{"compound": "murdochite-type Ni6MnO8", "space_group": "Fm-3m", "system": "transition: Curie", "method": "r²SCAN+U linear response", "Curie-Weiss temperature by linear response [K]": -304}
{"compound": "GdCuO₂", "space_group": "#166", "method": "r²SCAN linear response", "Curie-Weiss temperature by linear response [K]": -25}